Computed values

According to r2SCAN with spin-orbit coupling, tetragonal Sr5Pb3 [I4/mcm, tetragonal] (temperature: 300, doping: 20) has an inertial (conductivity) effective mass at 300 K with 10²⁰ electrons/cm³ of 0.87 m_0 and a transport effective mass of holes for p = 10²⁰ cm⁻³ at 300 K of 1.56 m_0. At the r2SCAN with spin-orbit coupling level, half-Heusler ScRhTe (temperature: 300, doping: 20) shows an inertial (conductivity) effective mass at 300 K with 10²⁰ electrons/cm³ of 0.54 m_0, a doping-optimized n-type power factor at 300 K for a 10 fs scattering time of 25.1 μW/(cm K²), a best-axis power factor S²σ at optimal electron doping at 300 K for a relaxation time of 10 fs of 25.1 μW/(cm K²), a transport effective mass of holes for p = 10²⁰ cm⁻³ at 300 K of 0.39 m_0, a (S²σ)_max for hole doping (CRTA, τ = 10 fs, T = 300 K) of 5.8 μW/(cm K²) and a best-axis power factor S²σ at optimal hole doping at 300 K for a relaxation time of 10 fs of 5.8 μW/(cm K²).